Calculated properties

HSE06 on r2SCAN geometries gives AlP (F-43m) with C on 6.25% of the Al sites (1.5×10²¹ cm⁻³) (periodic array of neutral dopants, at the undoped r2SCAN lattice, no spin-orbit coupling) (remark: not checked against measurements) a change in VBM energy due to doping, with the host atom cores as reference of 0.069 eV, a valence-band-edge spectral weight after doping of 94 %, a proportion of the VBM wavefunction residing on C of 1.0 %, a difference in valence band edge energy between spin channels (minority minus majority) of 0.026 eV, a CBM shift upon doping, with host-core alignment of 0.012 eV and a fraction of spectral weight preserved at the conduction band edge of 93 %.
PBE0-D3(BJ)//ωB97X-D3(BJ) predicts that the gas-phase dissociation W(CO)4(PMe3) → W(CO)3(PMe3) + CO (remark: not checked against measurements) has a bond dissociation energy at 0 K of 2.11 eV.
HSE06 on r2SCAN geometries predicts that an O atom (bonded to 3 Ga; 2.81 Å from the defect) at interstitial H (charge -1; as a hydroxyl; nearest metals Zn at 2.4 Å, Zn at 2.5 Å, In at 2.6 Å, Ga at 2.9 Å and Ga at 3.3 Å) in a-InGaZnO (In:Ga:Zn = 2:3:1) (remark: such values missed their lab check; a learned potential made the glass; metals trap two of the electrons, and in HSE06 such forms are almost never as stable as charge +1; includes a lasting rearrangement of the glass) has a ¹⁷O QCC (C_Q) of 5.36 MHz.
transition-state theory on RPBE//r2SCAN+rVV10 predicts that the etch step H(g) → H (on its neighbour Si), with the surface's Si-Si parted (the first reaction of H• near the Si-Si back bond of (*GeCl)(*Si)2SiCl) on Si0.5Ge0.5(100)-(2×1), with one Cl on each dimer atom (near the site: one Si atom starts bonded to Si at 2.36, Si at 2.36, Si at 2.39, Ge at 2.41 Å, 1.22 nm² cell) (remark: r2SCAN+rVV10 missed its lab check on barriers; another bond may react more easily; one random arrangement of the alloy; semilocal DFT tends to lower or remove radicals' barriers; the saddle may be that of another motion) has a log10 of the rate per vacant site in s⁻¹ for barrier crossing from the gas phase, 1 Torr and 25 °C of 1.7, a log10 of the rate per vacant site in s⁻¹ for barrier crossing from the gas phase, 1 Torr and 250 °C of 3.3 and a log10 of the rate per vacant site in s⁻¹ for barrier crossing from the gas phase, 1 Torr and 600 °C of 4.1.
r2SCAN+rVV10 gives the reaction O-Si(OEt)3* + NH2 → O-Si(OEt)2(OCHMe)* + NH3 (hydrogen abstraction by a radical; following O-H* + Si(OEt)4 → O-Si(OEt)3* + EtOH; the grafted Si is bonded to one O of the surface) on α-cristobalite SiO2(101) with 4.9 single silanols per nm² (1.63 nm² cell) (remark: not checked against measurements; depends by tenths of an eV on whether the radical is hydrogen-bonded; depends on whether the radical takes a hydrogen bond) a reaction barrier with respect to the adsorbed initial state of 0.17 eV, a TS energy relative to isolated reactants of 0.02 eV, a transition-state energy relative to the adsorbed products of 0.78 eV and an effective activation barrier E<sub>eff</sub> (maximum height of any state above any preceding state, desorption included) of 0.27 eV.
r2SCAN+rVV10 gives one H2O molecule in amorphous MgSiO<sub>3</sub> network (at one cell's bottleneck, in a ring of 2 Mg, 5 Si and 7 O atoms, centred 1.75 Å from the nearest atom of the undisturbed glass, closest contact H to O 1.85 Å) (remark: not checked against measurements; a learned potential made the glass; for the intact gas, which may also react with the glass; one of the path's saddles is unconfirmed, so the barrier may be too low; a lower path may be missing) a bottleneck energy of the easiest permeation path through the glass, relative to the permeant in vacuum of 1.20 eV, a diffusion activation energy E<sub>D</sub> (maximum along the most favourable pathway through the glass, measured from the most stable site) of 2.11 eV and a ΔZPE (permeation barrier) of 0.13 eV.
LAK on r2SCAN geometries gives an O atom (bonded to 1 In, 1 Ga and 2 Zn; 3.35 Å from the defect) at interstitial H (charge -1; as H on metal; nearest metals Zn at 1.7 Å, In at 2.0 Å, Ga at 3.0 Å, In at 3.3 Å and Zn at 3.4 Å) in amorphous In-Ga-Zn oxide (In:Ga:Zn = 3:2:1) (remark: such values missed their lab check; a learned potential made the glass; usually not the lowest form at this charge; includes a lasting rearrangement of the glass) a ¹⁷O QCC (C_Q) of -1.84 MHz.
r2SCAN ΔSCF on r2SCAN+rVV10 geometries gives a C atom (bonded to 3 H and C; one of 2 alike) of intact adsorbed acetylacetone (enol) on bare Cu(100) (coverage 0.99 per nm²) (remark: its lab check passed, but had no case like this) a binding energy of the C 1s photoemission line (zero at the Fermi level, calibrated using one measured line) of 284.65 eV.
r2SCAN with semicore states predicts that an O atom (bonded to 2 In and 1 Zn at 1.89 to 2.12 Å) in amorphous In-Zn oxide (In:Zn = 1:1) (defect-free, quenched sample 6) (remark: such values missed their lab check; a learned potential made the glass) has a ¹⁷O QCC (C_Q) of 4.00 MHz.
PBEsol predicts that the band of the antisymmetric Hf-Cl stretch of Cl bonded to Hf (one mode per cell) at the reacting site after the step O-H* + O-HfCl3* → (O)2HfCl2* + HCl (earlier: HfCl4 binds at O-H and loses Cl as HCl) on amorphous InGaZnO4 with 6.9 OH per nm² (1.2 nm² cell) (remark: not checked against measurements; one small patch, and a learned potential made the glass; the product may have lower forms; rough, from few k-points) has an IR intensity per cell summed over both in-plane directions of 42 km/mol.
r2SCAN on PBEsol geometries gives B atoms dispersed at random in the lattice interstices of CuAl<sub>2</sub> (copper dialuminide) (I4/mcm, No. 140) (6.2 per 100 lattice sites) (remark: the interstitials may not be on their most stable site) an approximate Cu share of the projected DOS at the Fermi level of 52 %, an approximate Al share of the projected DOS at the Fermi level of 41 % and an approximate B share of the projected DOS at the Fermi level of 7 %.
LAK on r2SCAN geometries predicts that a Ga atom (bonded to 5 O; 3.50 Å from the defect) at interstitial H (charge -1; as H on metal; nearest metals Ga at 1.6 Å, In at 2.0 Å, In at 3.3 Å, Ga at 3.4 Å and Ga at 3.5 Å) in amorphous In-Ga-O with In:Ga = 1:5 (remark: such values missed their lab check; a learned potential made the glass; usually not the lowest form at this charge) has a C_Q(⁷¹Ga) of -10.9 MHz.
LAK on r2SCAN geometries predicts that an In atom (bonded to 6 O; to 5 O without the defect; 2.70 Å from the defect) at interstitial H (charge +1; as a hydroxyl; nearest metals In at 2.6 Å, In at 2.6 Å, In at 2.6 Å, In at 2.7 Å and Zn at 2.8 Å) in amorphous In-Zn-O with In:Zn = 2:1 (remark: such values missed their lab check, which had only other elements; a learned potential made the glass; includes a lasting rearrangement of the glass) has a ¹¹⁵In C_Q of 257 MHz.
r2SCAN+rVV10 predicts that Zr_B in free-standing monolayer h-BN (remark: the conduction band edge is a weakly bound state; such values missed their lab check) has a (+1/0) level's depth below the conduction band minimum of 3.65 eV.
rev-vdW-DF2 predicts that SiH<sub>2</sub>Cl<sub>2</sub>* → SiHCl<sub>2</sub>* + H* on Si-terminated PtSi(011) (b < a < c) with 17.7 Pt nm⁻² preadsorbed (1.58 nm² cell) (remark: not checked against measurements; an adsorbed state may be short-lived; it may split as it lands) has a reaction energy for separately adsorbed reactants and products of -1.29 eV.
r2SCAN+rVV10 gives layered hexagonal (held flat) Zn0.67Mg0.33O with S on 2.08% of the anion sites (stress-free, one quasi-random Zn32Mg16O47S cell) a CN_eff(Zn) of 4.5, a mean bond length of zinc atoms of 2.037 Å, a CN_eff(Mg) of 4.7, a mean bond length of magnesium atoms of 2.031 Å, a CN_eff(O) of 4.6 and a mean bond length of oxygen atoms of 2.033 Å.
r2SCAN predicts that Al<sub>3</sub>Sc (scandium trialuminide) (Pm-3m, No. 221) (L12 structure, in shear on (110) along [1-10], other stresses relaxed) has a minimum acoustic wave modulus ρv_min² (17.5% shear strain) of 4.8 GPa.
optB88-vdW//rev-vdW-DF2 predicts that the dissociation of CoCl<sub>2</sub>* into CoCl* and Cl* on the Si-terminated CoSi<sub>2</sub>(111) surface precovered with 16.1 Si atoms/nm² (1.12 nm² cell) (remark: this method puts whole depositions too far uphill; it may split as it lands) has a reaction energy for separately adsorbed reactants and products of -0.22 eV.
DD-PBE0 on HSE06 geometries predicts that a Re-on-Ga substitution in β-gallium oxide (C2/m, No. 12) (charge +3, spin 1/2, on the Ga site with 6 O at a mean 2.00 Å, about Cs symmetry, nucleus: Ga with 4 O at 1.80 to 1.99 Å, 3.44 Å from the atom with the most spin) (remark: the isotropic part lacks core polarization) has a Fermi contact term for ⁶⁹Ga of 6.55 MHz and a b(⁶⁹Ga) (axial hf term, A∥ = a + 2b) of 0.37 MHz.
HSE06 on r2SCAN geometries gives a Ga atom (bonded to 4 O; 3.38 Å from the defect) at an O vacancy (charge 0; the missing O was bonded to 1 In and 2 Ga; nearest metals Ga at 1.7 Å, In at 1.8 Å, Ga at 2.4 Å, Ga at 3.4 Å and Ga at 3.4 Å) in amorphous In-Ga-O with In:Ga = 1:2 (remark: such values missed their lab check; a learned potential made the glass; it may ionize in a larger cell; the sign means little, as η is near 1) a C_Q(⁷¹Ga) of -14.5 MHz.
HSE06 on r2SCAN geometries predicts that a Ga atom (bonded to 5 O; 2.95 Å from the defect) at interstitial H (charge -1; as a hydroxyl; nearest metals In at 2.7 Å, Zn at 2.7 Å, Zn at 2.7 Å, Ga at 2.9 Å and Zn at 3.0 Å) in a-InGaZnO (In:Ga:Zn = 2:1:2) (remark: such values missed their lab check; a learned potential made the glass; metals trap two of the electrons, and in HSE06 such forms are almost never as stable as charge +1; includes a lasting rearrangement of the glass) has a C_Q(⁷¹Ga) of -16.7 MHz.
HSE06 on r2SCAN geometries gives an O atom (bonded to 1 Ga and 3 Zn; 2.51 Å from the defect) at an O vacancy with one H 2.2 Å away (charge -1; as H on metal; the missing O was bonded to 2 Ga and 2 Zn; the metals nearest to the vacant site are Ga at 1.4 Å, Ga at 1.6 Å, Zn at 2.1 Å, Zn at 2.6 Å and Zn at 2.7 Å) in amorphous Ga-Zn-O with Ga:Zn = 1:1 (remark: such values missed their lab check; a learned potential made the glass; metals trap two of the electrons) a ¹⁷O QCC (C_Q) of 2.95 MHz.
DD-PBE0 on r2SCAN geometries gives interstitially incorporated Ge in amorphous AlN (charge 0, mean over cells' lowest sites) (remark: not checked against measurements; a learned potential made the glass) an incorporation energy relative to an isolated Ge atom of -1.59 eV.
ωB97M-V/SMD//B3LYP-D4 predicts that the aqueous cleavage of the Ge-O bond of Ge(OH)3-OSiH3 (a cluster model of SiGe's oxide) by OH⁻ (2 further explicit waters, etchant at 1 mol/L, associative path) (remark: this method missed its lab check; the change with temperature is unreliable) has a largest free energy barrier at 80 °C measured from the reactants or any preceding minimum of 35.4 kJ/mol and a log10 of the reaction rate per bond in 1/s from the Eyring equation at 80 °C with 1 M etchant of 7.6.